Simulation summary

1. C4H4O4N2 in P21/c: r²SCAN+rVV10 formation enthalpy -0.09 eV per atom
2. CsCeCdS3 in Cmcm: r²SCAN+rVV10 formation enthalpy -1.68 eV per atom
3. Fe4Al13 in C2/m: r2SCAN formation enthalpy -0.19 eV per atom
4. monoclinic Sc4Sb2TeSe in P2/m: r2SCAN formation enthalpy -1.33 eV per atom